Simulation summary

Within r2SCAN meta-GGA, monoclinic LaY$_3$Ni$_4$ (Cm) is found to have an enthalpy of formation of -0.3 eV atom⁻¹.

ZnAg (R-3m) was studied in DFT (PBEsol), where its electronic DOS in a window of about ±0.2 eV centered on the Fermi energy equals 0.279 states/eV per atom, its average v$_F$ equals 11.95 10⁵ m/s, its Drude plasma energy ħω_p averaged over directions equals 8.866 eV, its ab-plane unscreened plasma frequency equals 8.570 eV, its ħω_p,c equals 9.429 eV and its ρ$_{0λ}$ averaged over transport directions equals 8.462 10⁻¹⁶ Ω m².